Simulation summary

gas-phase dissociation IrMeF3 → IrMeF2 + F by B2GP-PLYP-D3(BJ)//ωB97X-D3(BJ) (remark: not checked against measurements; a ground state's spin is unsure) → bond dissociation energy at 0 K 2.64 eV
intermetallic NiAl (Pm-3m), ruthenium dopant on an aluminum site, rich conditions defined by equilibrium with the elemental solids or by vacancy formation energies falling to zero, other intermetallic or compound phases disregarded by PBEsol on r2SCAN geometries (remark: not checked against measurements) → solution energy (Ni-rich, Ru from bulk Ru) 0.81 eV, solution energy (Al-rich, Ru from bulk Ru) 1.93 eV
an isolated pair of neutral Be and Sr atoms, lowest electronic state found, relative to the separate atoms by scalar-relativistic Hartree-Fock (remark: not checked against measurements) → interaction energy (1.4 Å apart) 11.25 eV, interaction energy (1.5 Å apart) 8.508 eV, interaction energy (1.6 Å apart) 6.613 eV, interaction energy (1.8 Å apart) 4.227 eV, interaction energy (2 Å apart) 2.821 eV, interaction energy (2.2 Å apart) 1.989 eV
rock-salt Al0.75Sc0.25N with 6.25% of the cations replaced by Ca and 2.08% of the N atoms removed for charge neutrality, unstressed, disorder represented by a single Al33Sc12Ca3N47 quasirandom cell by r²SCAN (remark: the same calculation in r2SCAN+rVV10 missed its lab check) → energy relative to the wurtzite phase 187.1 meV per formula unit
amorphous indium gallium zinc oxide with an atomic ratio of In:Ga:Zn = 1:3:6, O atom (bonded to 1 In, 1 Ga and 2 Zn; 3.04 Å from the defect) at interstitial H (charge -1; as H on metal; nearest metals Zn at 1.7 Å, Zn at 1.7 Å, Ga at 2.6 Å, Zn at 2.7 Å and Ga at 3.0 Å) by HSE06 on r2SCAN geometries (remark: such values missed their lab check; a learned potential made the glass; usually not the lowest form at this charge) → quadrupole coupling C_Q of ¹⁷O -1.35 MHz
antiparallel bilayer of MoSe2 sliding from AbA BaB to AbA CbC stacking, stacking order: bottom → top, anions: uppercase by optB86b-vdW (remark: not checked against measurements) → lattice constant (fixed at the lone layer's) 3.291 Å
F⁻ + CHBr⁺ ion-pair channel of gas-phase CHFBr under electron impact by PBE0-D3(BJ)//ωB97X-D3(BJ) (remark: not checked against measurements) → thermochemical threshold energy at 0 K 10.65 eV
an adlayer of (CH3)3CN on W(110), 1.78 nm² cell by optB88-vdW//rev-vdW-DF2 (remark: not checked against measurements; the surface itself rearranges; a forced packing, past saturation) → mean formation energy per adsorbate (4.5 per nm², against CH4(g), NH3(g) and H2(g)) 1.62 eV, mean formation energy per adsorbate (5.1 per nm², against CH4(g), NH3(g) and H2(g)) 2.25 eV
splitting of surface-bound BO into adsorbed boron and oxygen atoms on Mo(110) by rev-vdW-DF2 (remark: this method missed its lab check) → activation barrier from the adsorbed reactant 1.05 eV
sinoite (Si2N2O), complex of an oxygen vacancy and an oxygen vacancy, charge +1, spin 1/2, about Cs symmetry, nucleus: N with 3 Si at 1.69 to 1.75 Å, 1.69 Å from the atom with the most spin, mean of 2 alike by HSE (remark: this charge is never the stable one) → net p spin on the atom (in its PAW sphere) 0.035 electrons
dissociative electron ionisation of an isolated Ru(C2H4)(CO)4 molecule into Ru(C2H4)(CO)3⁺, neutral CO and 2 outgoing electrons by B2GP-PLYP-D3(BJ)//ωB97X-D3(BJ) (remark: not checked against measurements) → thermochemical threshold energy at 0 K 9.07 eV
3C-SiC (F-43m), As on C's site, charge +1, no free-carrier scattering by PBEsol (partly with r2SCAN force constants) + T-matrix and Boltzmann transport (remark: the same calculation in r2SCAN missed its lab check on dopants that give free carriers; the defect's scattering is probably a little low; may not be converged in the phonon mesh) → threshold defect concentration (lowering the lattice thermal conductivity at 300 K by 10%) 2.3e+18 cm⁻³, threshold defect concentration (lowering the lattice thermal conductivity at 300 K by 50%) 6e+19 cm⁻³
diamond cubic Si (Fd-3m), iodine at a substitutional site by HSE → transition level above valence band (+2/+1) 0.41 eV, transition level below conduction band (+2/+1) 0.74 eV, transition level above valence band (+1/0) 0.99 eV, transition level below conduction band (+1/0) 0.15 eV
the aqueous equilibrium [Cu(H2O)4]⁺ + C2H3O2⁻ ⇌ [Cu(C2H3O2)(H2O)] + 3 H2O, ligand, in any protonation state: acetate by ωB97M-V/SMD//B3LYP-D4 with 12 explicit outer waters plus a DLPNO-CCSD(T) correction found without them (remark: the same calculation in ωB97M-V/SMD missed its lab check; the method's mean absolute error on like measurements is 2.3 log units) → log10 of the binding constant at 25 °C 5.8
α-cristobalite SiO2(101) surface with 4.9 Cl atoms per nm², reaction HfCl4 → HfCl3* + Cl* (opening one of the surface's Si-O bonds), simulation cell cross-section 1.63 nm² by r2SCAN+rVV10 → Hf-O distance at the transition state (a bond that the reaction forms) 2.14 Å, Cl-Si distance at the transition state (a bond that the reaction forms) 2.21 Å, Hf-Cl distance at the transition state (a bond that the reaction breaks) 2.71 Å, O-Si distance at the transition state (a bond that the reaction breaks) 2.31 Å, lower bound on the transition state's imaginary frequency 121 cm-1, zero-point correction to the transition-state energy (relative to the separated reactants) 0.00 eV
H interstitial at the coincidence-lattice interface between C54 TiSi2(001) and Ti-terminated TiN(111), 1 solute atom/1.38 nm², supercell matching 7:19 surface cells, rotation θ = 4.2°, ε(TiN) = -3.1%, -3.6%, with a < b < c by GGA-PBEsol (remark: not checked against measurements; an idealized interface, with no sites tried inside the TiN; the host has moments that may be an artifact; the interface was relaxed in a higher electronic state) → segregation energy from an interstitial site in bulk TiSi2 (negative if bound) (most stable site) -0.97 eV
reaction Ni(tmeda)Cl2(g) + [Al(CH3)3]2(g) → Ni(s) + 2 Al(CH3)2Cl(g) + tmeda(g) + C2H2(g) + 2 H2(g), tmeda: tetramethylethylenediamine by optB88-vdW//rev-vdW-DF2 (remark: this method missed its lab check, putting depositions too far uphill) → electronic reaction energy 2.38 eV, reaction free energy with each gas at 1 bar (200 °C) -1.15 eV, reaction free energy with each gas at 1 bar (300 °C) -1.77 eV, reaction free energy with each gas at 1 bar (400 °C) -2.39 eV
clean (111) facet of Cu, pentakis(dimethylamido)tantalum adsorbed on a full inhibitor layer of acetic acid (bound by AcOH → C2H3O2* + ½ H2; 6.7 per nm²), less one molecule per cell,, simulation cell cross-section 1.48 nm² by r2SCAN+rVV10 → shortest distance from the molecule's H to an inhibitor's H 2.06 Å, height of the precursor's Ta above the undisturbed layer's top heavy atom 3.0 Å, net Bader charge of the adsorbed molecule 0.01 e
wurtzite GaN with Sc on 8.33% of the cation sites, (0001) film at -1% biaxial strain, one quasi-random Ga44Sc4N48 cell by LDA (remark: not checked against measurements) → electromechanical coupling kt² 1.9 %
gas-phase reaction Mn(MeCp)(CO)3 + NH3 → Mn(NH2)(CO)3 + MeCpH by transition-state theory on r2SCAN-D4//PBE0-D3(BJ) (remark: not checked against measurements; the saddle lies below the separated products; the barrier from the reactants' complex may be much higher) → log10 of the rate per molecule in s⁻¹ under 100 Pa of the co-reactant (200 °C) -20.6, log10 of the rate per molecule in s⁻¹ under 100 Pa of the co-reactant (300 °C) -16.5, log10 of the rate per molecule in s⁻¹ under 100 Pa of the co-reactant (400 °C) -13.7
gaseous Ru(EtCp)Me(CO)2, name: dicarbonyl(ethylcyclopentadienyl)(methyl)ruthenium by ωB97X-D3(BJ) → Hirshfeld charge on the Ru atom 0.33 e, Hirshfeld charge on the ethylcyclopentadienyl ligand -0.01 e, Hirshfeld charge on the methyl ligand -0.19 e, Hirshfeld charge on each carbonyl ligand -0.07 e
Ti(NMe2)4 adsorbed on bare RuAl(110), intact molecule, surface coverage 1.00 nm^-2 by vdW-DF2 (remark: the same calculation in r2SCAN+rVV10 missed its lab check) → adsorption energy (negative if bound) -1.23 eV
beta-Ga2O3 (C2/m), vacancy of O, in its lowest form at each charge by DD-r2SCAN (remark: its two charges lie on unlike sites or axes; not checked against measurements) → transition level above valence band (+2/0) 3.43 eV, pressure coefficient of the transition level's height above the valence band (+2/0) -24 meV/GPa, pressure coefficient of the transition level's depth below the conduction band (+2/0) 69 meV/GPa
low-density non-crystalline InGaZnO4 (mass density 4.75 g/cm³), In atom (neighbours O at 2.06, 2.14, 2.14, 2.17 and 2.26 Å; nearest metal Zn at 3.20 Å; 5.04 Å from the defect) at an O vacancy (charge +1; the missing O was bonded to 1 In, 1 Ga and 1 Zn; nearest metals In at 1.7 Å, Zn at 1.9 Å, Ga at 2.7 Å, Zn at 2.9 Å and Zn at 3.6 Å) by HSE06 on r2SCAN geometries (remark: not checked against measurements; a learned potential made the glass; this method's Ga and In couplings were 30 to 70% too small in two measured radicals; the isotropic part lacks core polarization; this form is never the stable one in HSE06) → isotropic ¹¹⁵In hyperfine coupling 130 MHz, principal ¹¹⁵In hyperfine value (smallest in size) 127 MHz, principal ¹¹⁵In hyperfine value (middle in size) 128 MHz, principal ¹¹⁵In hyperfine value (largest in size) 136 MHz
amorphous ternary oxide containing indium and gallium in a mole ratio of 1 to 5, O atom (neighbours Ga at 1.85 Å (which has 4 O), Ga at 1.85 Å (4 O), In at 2.13 Å (4 O); 2.86 Å from the defect) at an O vacancy (charge +1; the missing O was bonded to 1 In and 2 Ga; nearest metals Ga at 1.8 Å, In at 2.0 Å, Ga at 2.5 Å, Ga at 3.4 Å and Ga at 3.5 Å) by r²SCAN (remark: not checked against measurements; a learned potential made the glass) → isotropic ¹⁷O hyperfine coupling -84.0 MHz, principal ¹⁷O hyperfine value (smallest in size) -73.0 MHz, principal ¹⁷O hyperfine value (middle in size) -74.0 MHz, principal ¹⁷O hyperfine value (largest in size) -106 MHz
amorphous Si3N4 terminated with 4.3 F atoms and 4.3 NH groups per nm², etch step (*N)SiF3 + FNO(g) → *N(NO) + SiF4(g) (FNO breaking the last Si-N back bond; once the site has reacted with 2 HF), Si site with initial Si-F bond lengths of 1.57, 1.58 and 1.58 Å and Si-N of 1.67 Å, cleavage of the 1.67 Å bond, 1.16 nm² surface cell by HSE06-D3(BJ)//r2SCAN+rVV10 (remark: not checked against measurements; its edge-sharing tetrahedra may be unusually reactive; one patch of a glass that a learned potential made; one site of one small amorphous model; the surface is metastable, as it has a lower form) → reaction energy (from the separated reactants to the separated products) -0.81 eV, reaction energy (from the separated reactants to the adsorbed products, before desorption) -1.27 eV, desorption energy of the gaseous product 0.45 eV
an O vacancy with added S near the interface of amorphous Al2O3 on amorphous InGaZn4O7, 0.1 Å into the amorphous Al2O3 from interface 1 by HSE (remark: one site in one model; the defect moves or rebonds away from this site; its depth differs with its charge) → net spin moment (charge state +4) 0.00 μB, length of the S atom's shortest bond, to O (charge state +4) 1.602 Å, intrinsic atomic orbital (IAO) charge of the S atom (charge state +4) 0.73 e
intermetallic CoAl (Pm-3m), suspended 1.31 nm diameter [110]-oriented nanowire, 48 atoms per unit cell, composition Al24Co24, T = 300 K, transport along the wire axis by RPBE on rescaled PBEsol geometries (remark: not checked against measurements; the k-mesh may miscount a channel) → ballistic conductance 7.93 G₀, ballistic conductance per cross-sectional area 0.439 ×10¹⁵ S/m², ratio to the bulk's ballistic conductance per area 1.05, ratio to the bulk's conductivity (at the same constant relaxation time) 0.671, share of the ballistic conductance in the majority spin channel 49 %
polar orthorhombic (Pca21) Hf0.5Zr0.5O2 with Y on 12.5% of the cation sites and compensating vacancies on 3.12% of the O sites, (001) film at -2% biaxial strain, one quasi-random Hf14Zr14Y4O62 cell, single domain, axis 1 the long one and 3 along the polarization as counted from fluorite by r²SCAN (remark: not checked against measurements) → elastic constant C44 75 GPa, elastic constant C55 70 GPa, elastic constant C66 108 GPa
gaseous ZrOI2, name: diiodooxozirconium by ωB97M-V//ωB97X-D3(BJ) (remark: not checked against measurements) → vertical ionization energy 9.90 eV, adiabatic ionization energy 9.22 eV, adiabatic electron affinity 2.30 eV
Langmuir–Hinshelwood step TiCl4* + H* → TiCl3* + HCl* on the Al-terminated (110) face of γ-TiAl by optB88-vdW//rev-vdW-DF2 (remark: this method puts whole depositions too far uphill) → reaction energy (each species adsorbed separately) 2.16 eV
the gas-phase reaction V(OtBu)4 → V(OtBu)3 + OtBu by a collision-limit estimate on PBE0-D3(BJ) (remark: not checked against measurements) → log10 of an upper bound on the high-pressure rate constant in s⁻¹ (200 °C) -15.2, log10 of an upper bound on the high-pressure rate constant in s⁻¹ (300 °C) -8.7, log10 of an upper bound on the high-pressure rate constant in s⁻¹ (400 °C) -4.1